DFT results

## a regular Si-Si bond near the interface of SiO2 on Si(001) (model 3), 1.6 Å into the Si from interface 1, total charge 0, reaction: Si-Si + HF → Si-F + H-Si
HISS + transition-state theory with a kT/h prefactor results
remark: one path at one site in one model; an end point may not be fully relaxed; not checked against measurements
log10(kf/s⁻¹) with zero-point energy correction at 125 °C: -10.8
log10(kf/s⁻¹) with zero-point energy correction at 400 °C: -0.9
log10 of the ZPE-corrected reverse rate constant in s⁻¹ at 125 °C: -14.3
log10 of the ZPE-corrected reverse rate constant in s⁻¹ at 400 °C: -2.9